First-principles data

Q: What does r2SCAN with HSE06's shift give for amorphous B52H27N15C6 at 1.741 g/cm³ (remark: a learned potential made the glass; this method failed a lab check: refractive index)?
A: The refractive index at 633 nm is 2.218.

Task: estimate the r2SCAN with HSE06's shift result for a-Se-As (49 at.% As, balance Se) (remark: a learned potential made the glass).
Answer: refractive index at 1550 nm 3.000